| compound | system | method | magnetic moment within the SiHF's atomic spheres (at 151.3 fs) [μB] |
|---|---|---|---|
| (100) face of Si$_{0.5}$Ge$_{0.5}$, 2×1 reconstructed and covered with one hydrogen per dimer atom, after gaining 0.8 HF units per square nanometer | recoil ejection of SiHF from the surface, recoil: 7.019 eV to whole SiHF, direction: outward normal, Si-Si bonds to surface: 2, depth of group's Si below highest atom: 1.47 Å, cell: 1.22 nm², temperature: 0 K, one trajectory | r²SCAN molecular dynamics | 0.00 |